Computed values

WC gives tetragonal iron digermanide (space group P4/mmm, no. 123) (ferromagnetic (110) planes stacked antiferromagnetically) a magnetic moment per atom of 0.00 μB per atom.

OFR2 gives tetragonal NV₂Zr (space group P4/nmm, no. 129) a density of states within about 0.2 eV of the Fermi energy of 0.817 states/eV per atom.

MS1 predicts that orthorhombic Al₄CuPt₃ (space group Pmmm, no. 47) has an optical reflectivity at a wavelength of 589 nm of 63.62 %, a refractive index at 589 nm of 2.423, an extinction coefficient k at 589 nm of 3.864, a refractive index at 193 nm of 1.920 and an extinction coefficient k at 193 nm of 1.824.

PBEsol gives tetragonal AgCuGeHgS₄ (space group I-4, no. 82) (uniaxially strained by -3% along [100], zero transverse strain) a strain energy of 5.903 meV atom⁻¹ and a longitudinal stress in uniaxial tension (+) or compression (−) of -2.894 GPa.

HSE06 predicts that orthorhombic NbO₇Y₃ (space group Cmcm, no. 63) (+0.8% isotropic strain within the (001) plane) has a longest Nb–neighbour distance in the first coordination sphere of 1.973 angstrom and a relative change in the (001) interplanar spacing of -0.486 %.

GLLB-SC gives rh-indium oxide (strained +2.25% in shear between [0001] and [1-100]) (remark: doubtful) a hole effective mass m_h* harmonically averaged over directions of 1.577 m_0.

SG4 gives cubic CuPt₇ (space group Fm-3m, no. 225) a density of states within about 0.2 eV of the Fermi energy of 1.169 states/eV per atom.

HSE06 predicts that hexagonal Fe₂LaPb (space group P6₃/mmc, no. 194) has a magnetic moment per atom of 1.19 μB per atom.

r²SCAN predicts that monoclinic Ag₂STe₂ (space group C2/m, no. 12) (uniaxial strain ε = -3% along [010]) has a volume of 27.1 Å3/atom.

r²SCAN gives rhombohedral FeNi₂O₆Rh (space group R3, no. 146) (R3 ordered phase, 50% dissimilar pairs) a magnetic moment per atom of 0.70 μB per atom.

r²SCAN+rVV10 predicts that monoclinic AuV₂ (space group C2/m, no. 12) has a volume of 14.5 Å3/atom.

HSE06 gives tetragonal ClFNa (space group I4/mmm, no. 139) (-1.6% isotropic strain within the (110) plane) a volume of 17.5 Å3/atom.

PBEsol predicts that monoclinic Mg₂Mn₂S₃Se (space group C2/m, no. 12) has a volume of 17.4 Å3/atom.

LDA predicts that tetragonal La₃LuMg₄ (space group P4/mmm, no. 123) has a density of states within about 0.2 eV of the Fermi energy of 0.997 states/eV per atom.

BEEF-vdW predicts that rhombohedral Co₁₀NbTi (space group R-3, no. 148) (remark: doubtful) has a ΔE_f of -0.03 eV/atom.

r²SCAN gives cubic Al₃Np (space group Pm-3m, no. 221) (uniaxial strain ε = +4.5% along [110]) (remark: not the ground state; doubtful) a lowest optical phonon frequency at Γ (imaginary shown as negative) of 146.8 cm^-1.

r²SCAN predicts that monoclinic Cs₂I₆RbTl₃ (space group C2/m, no. 12) (-2.4% isotropic strain within the (001) plane) has a strain energy of 2.219 meV atom⁻¹ and a half-trace of the in-plane stress tensor (compression negative) of -0.293 GPa.

MACE-MPA-0 (machine-learned potential) gives tetragonal Co₇Cr (space group P4/mmm, no. 123) (-3% isotropic strain within the (001) plane) a strain energy of 21.78 meV atom⁻¹ and a half-trace of the in-plane stress tensor (compression negative) of -11.76 GPa.

AFQMC predicts that pyrite-type SiO2 (space group Pa-3) has a cohesive energy (E_coh) of 5.971 eV/atom. Experiment gives SiO2 (α-quartz, P3121) a cohesive energy of 6.3861 eV per atom (0 K).

r²SCAN gives orthorhombic Hf₂InO₇Y (space group Imma, no. 74) a G_VRH of 87.30 GPa, a Young's modulus (Voigt–Reuss–Hill average) of 225.2 GPa, a Poisson's ratio (Hill) of 0.290, a speed of sound (longitudinal, polycrystalline) of 6.088 km s⁻¹ and a shear sound speed (polycrystalline) of 3.313 km s⁻¹.

r²SCAN gives tetragonal Cl₆KRbTi (space group I-4, no. 82) (cell parameters taken from RbKZrCl₆) a G_VRH of 3.90 GPa, a Young's modulus (Voigt–Reuss–Hill average) of 9.97 GPa, an elastic stiffness c11 of 16.90 GPa, an elastic stiffness c12 of 3.15 GPa and an elastic stiffness c13 of 4.65 GPa.

r²SCAN+SOC gives Ti2Sb (space group P63/mmc) a density of states within about 0.2 eV of the Fermi energy of 1.193 states/eV per atom.

PBEsol gives D019 Fe₃Ga (120° magnetically ordered state) a density of states within about 0.2 eV of the Fermi energy of 1.468 states/eV per atom, a largest single-site spin moment (m_max) of 1.766 μ_B and an energy relative to the FM-initialized state of 217.5 meV per Fe atom. As measured, Fe3Ga (Fm-3m) has an ordered moment of 1.5 μB (for Fe, 298 K, site A).

RPA@PBEsol predicts that monoclinic Mo₂S₄Ta (space group C2/m, no. 12) (remark: doubtful: it includes the strain energy of another functional's geometry) has a ΔE_f of -0.89 eV/atom.

HSE06 predicts that trigonal barium zincate (space group P3₁21, no. 152) (uniaxially strained by +2% along [0001], zero transverse strain) has a calculated lowest direct bandgap of 3.860 eV, a strain energy of 2.422 meV atom⁻¹ and a longitudinal stress in uniaxial tension (+) or compression (−) of 2.516 GPa.

PET-OMat-S (machine-learned potential) predicts that orthorhombic Fe₂GaInMn₄ (space group Pmmm, no. 47) has a lowest optical phonon frequency at Γ (imaginary shown as negative) of 99.88 cm^-1.

HSE06 predicts that trigonal Cs₂I₆Mo (space group P-3m1, no. 164) (cell parameters taken from Cs₂UI₆) has a largest single-site spin moment (m_max) of 1.652 μ_B.

GAM predicts that tetragonal Al₅Cu₄Mn (space group P4/mmm, no. 123) (-2.25% isotropic strain within the (100) plane) has a magnetic moment per atom of 0.23 μB per atom.

BEEF-vdW gives tetragonal Ge₃Ru₄Ti (space group I4/mmm, no. 139) a ΔE_f of -0.43 eV/atom.

HSE06+D3(BJ) gives triclinic C₆H₁₆Al₂Cl₄N₂ (space group P-1, no. 2) an electron effective mass m* of 1.03 m_0.

SevenNet-0 (machine-learned potential) predicts that hexagonal MgO₆Sc₂Sn (space group P-6m2, no. 187) has a ΔE_f of -2.67 eV/atom.

PBEsol+DMFT predicts that RuIn3 (space group P42/mnm) (+3% biaxial strain in the (110) plane, other dimensions held) has a highest long-lived on-site d-electron moment in the paramagnetic (PM) phase of 0.050 μ_B and a largest instantaneous d-electron local moment of 1.468 μ_B.